We ran r2SCAN on LaPd₄Zn in Cmmm (biaxially strained by -4.5% in the (100) plane) and found that its lowest ω_opt(Γ) (< 0 if imaginary) is 54.55 1/cm.
We ran PET-OMAD-S (machine-learned potential) on Ga₄AlBN₆ in R3 (at p = 4 GPa) (remark: without LO-TO splitting) and found that its top zone-centre optical mode is 801 1/cm.